DFT results

HSE06 hybrid DFT run on V8CrW3 (C2/m) (remark: doubtful: it includes the strain energy of another functional's geometry) finished: heat of formation = 0.05 eV atom⁻¹
LAK run on Mo2Ni7 (C2/m) (remark: doubtful: it includes the strain energy of another functional's geometry) finished: heat of formation = 0.14 eV atom⁻¹
r2SCAN meta-GGA run on Pd2AuSn (P4/mmm) finished: heat of formation = -0.33 eV atom⁻¹
r2SCAN meta-GGA run on KAl2TaO6 (R-3) finished: heat of formation = -2.88 eV atom⁻¹
AM05 run on CaRuC (P4/nmm) finished: heat of formation = 0.08 eV atom⁻¹
r2SCAN meta-GGA run on SnGeSi (P-3m1) finished: heat of formation = 0.16 eV atom⁻¹
rev-vdW-DF2 run on W3VS8 (P-6m2) finished: heat of formation = -0.99 eV atom⁻¹
HSE06 hybrid DFT run on NaUO4 (R-3m) finished: heat of formation = -2.49 eV atom⁻¹
DFT (PBEsol) run on Li2TaO3 (C2/c) finished: heat of formation = -2.43 eV atom⁻¹
SCAN+rVV10 run on Cs2PbO2 (P-1) (remark: doubtful: it includes the strain energy of another functional's geometry) finished: heat of formation = -1.42 eV atom⁻¹
r2SCAN meta-GGA run on Ba2Sc2O5 (P4/mmm) finished: heat of formation = -3.43 eV atom⁻¹
HSE06+D3(BJ) run on C6H6Br2As2O (P-1) finished: heat of formation = 0.03 eV atom⁻¹
PET-OMat-S (machine-learned potential) run on tetragonal Ru2Si3 (P-4c2) finished: heat of formation = -0.57 eV atom⁻¹
RPA@r2SCAN run on ZnGa2SnN4 (Pm) finished: heat of formation = -0.31 eV atom⁻¹
DFT (PBEsol) run on Mg2Si2SbPAs2 (P1) finished: heat of formation = -0.23 eV atom⁻¹
PBE+U run on LiEuGe2 (Pnma) finished: heat of formation = -0.55 eV atom⁻¹
r2SCAN+rVV10 run on YPt7 (Fm-3m) (remark: doubtful: it includes the strain energy of another functional's geometry) finished: heat of formation = -0.51 eV atom⁻¹
DFT (PBEsol) run on ZrCrCu (P4/nmm) (remark: not the ground state; doubtful) finished: heat of formation = 0.16 eV atom⁻¹
r2SCAN meta-GGA run on ScNb2O6 (P-1) finished: heat of formation = -3.17 eV atom⁻¹
DFT (PBEsol) run on Hf5Ru3 (P4/mmm) finished: heat of formation = -0.54 eV atom⁻¹
r2SCAN meta-GGA run on Au4Pd4Ge (I4/mmm) finished: heat of formation = -0.11 eV atom⁻¹
rMS-RPBEl run on Mo3NbSe8 (P-6m2) (remark: doubtful: it includes the strain energy of another functional's geometry) finished: heat of formation = -0.61 eV atom⁻¹
r2SCAN meta-GGA run on InB2NSb2 (P3m1) finished: heat of formation = 0.14 eV atom⁻¹
MACE-MPA-0 (machine-learned potential) run on Ni3Cu2Co2 (C2/m) finished: heat of formation = 0.05 eV atom⁻¹
HSE06 hybrid DFT run on LiAlS2 (I-42d) finished: heat of formation = -1.41 eV atom⁻¹
PET-OMat-S (machine-learned potential) run on In2Ga3N5 (Cm) finished: heat of formation = -0.25 eV atom⁻¹
rev-vdW-DF2 run on ordered Hf0.5Ti0.5Te2 (P2/m) finished: heat of formation = -0.76 eV atom⁻¹
r2SCAN meta-GGA run on RePt5 (P-62m) finished: heat of formation = 0.00 eV atom⁻¹
DFT-LDA run on In2SnC (P6_3/mmc) (remark: doubtful: it includes the strain energy of another functional's geometry) finished: heat of formation = 0.64 eV atom⁻¹
MACE-MPA-0 (machine-learned potential) run on Ti2S2TeSe (Pmc21) (remark: doubtful: it includes the strain energy of another functional's geometry) finished: heat of formation = -1.10 eV atom⁻¹
r2SCAN meta-GGA run on CdCu2O3 (Cmmm) finished: heat of formation = -0.79 eV atom⁻¹
DFT (PBEsol) run on GdLu5N6 (C2/m) finished: heat of formation = -1.89 eV atom⁻¹